DFT results

| compound | symmetry | theory | formation enthalpy [eV atom⁻¹] |
|---|---|---|---|
| SrAs₂S₄ | Cc | r²SCAN+rVV10 | -0.77 |
| La₃IrAs | Cmcm | r²SCAN+rVV10 | -1.01 |
| CaLaGe₂ | Amm2 | r2SCAN | -0.83 |
| TlSr₂Cu₂AmO₇ | Pmm2 | r²SCAN+U | -2.06 |
| V₂Co₂Pt | P4/mbm | r2SCAN | -0.25 |
| SrNi₂ | C2/m | r2SCAN | 0.07 |
| C₂₂H₂₈I₂N₄Ni | P1̄ | r²SCAN+rVV10 | -0.09 |
| Zr₆VGa₂ | P6̄2m | r2SCAN | -0.29 |
| Th₂NBr₃ | C2/m | r²SCAN+rVV10 | -1.90 |
| C₆H₄Cl₂CuN₂ | P2₁/c | r²SCAN+rVV10 | -0.09 |
| KNaCdSnS4 | I-4 | r²SCAN+rVV10 | -1.00 |
| Ru₃Rh | P6₃/mmc | r2SCAN | 0.01 |
| CoAu₂F₈ | C2/m | r²SCAN+U+rVV10 | -1.38 |
| AuTaS₃ | Pnma | r2SCAN | -0.69 |
| Ba₂MgAg₄Al₃ | P4̄m2 | r2SCAN | -0.21 |
| La2RhAgAu | P21/m | r2SCAN | -0.67 |
| Rb₂Pa₂UTe₆ | C2/m | r²SCAN+rVV10 | -1.14 |
| Cu₁₅Ti₂V₃S₂₀ | P4̄2m | r2SCAN | -0.73 |
| C12H8N2O4S2 | C2/c | r²SCAN+rVV10 | -0.04 |
| C₂₀H₁₂Cd₃N₂O₁₂ | P1̄ | r²SCAN+rVV10 | -0.56 |
| Y₂ZnIn₃ | Fmmm | r2SCAN | -0.55 |
| AgRhCl₆ | C2/m | r²SCAN+rVV10 | -0.62 |
| Pt₅Sb₂ | C2/c | r2SCAN | -0.29 |
| NaEuAs2O7 | C2 | r2SCAN | -1.97 |
| RbMg₂Cl₅ | Cmcm | r²SCAN+rVV10 | -2.23 |
| MnHfTiO6 | P42nm | r²SCAN+U | -2.95 |
| Rb₄BaPu₃O₁₂ | R3̄ | r²SCAN+U | -2.58 |
| Na₂UNp₂S₆ | C2/m | r²SCAN+rVV10 | -1.84 |
| La₄SiBiSe₂ | P2/m | r²SCAN+rVV10 | -1.66 |
| Li₇UO₆ | R3 | r²SCAN+U | -2.47 |
| Er₅Bi₃ | Pnma | r²SCAN+rVV10 | -0.83 |
| FrReBr₆ | C2/c | r²SCAN+rVV10 | -0.82 |